| Crystal | Method | Remark | Mean d-band energy of surface-layer Re relative to the Fermi energy [eV] |
|---|---|---|---|
| Ru(0001) covered by one pseudomorphic Re monolayer | r2SCAN+rVV10 | the added element's arrangement is assumed | -0.79 |